{"compound": "IrCoGeSi", "space_group": "P21", "system": "(100) surface, 9.4 Å film", "method": "PET-OMAD-S (machine-learned potential)", "E_surf [J m⁻²]": 1.37}